DFT results

CH2C(O)CHCCHC adsorbed on Ru(0001) by rev-vdW-DF2 => net Bader charge on the adsorbate -1.39 e, work function change on adsorption (one adsorbate per 1.02 nm²) -0.40 eV, highest harmonic wavenumber of the adsorbate 3062 cm-1